DFT results

Task: estimate the r²SCAN result for AgCuF₆ in P312 (remark: without LO-TO splitting).
Answer: top zone-centre optical mode 489 cm-1

Task: estimate the PBEsol result for W2GaC in P63/mmc (at 4.5 GPa) (remark: without LO-TO splitting).
Answer: top zone-centre optical mode 668 cm-1